We ran one-shot HSE06 on r2SCAN+rVV10 orbitals and geometries on an M-phase (P21/c) HfO2 (010) film with 6 layers of metal ions and vacuum on both sides (1×2 cell, bare) (remark: not checked against measurements) and found that its surface energy (mean of both faces) is 1.43 J/m² and its energy relative to the bulk monoclinic (P21/c) phase is 392.6 meV per cation.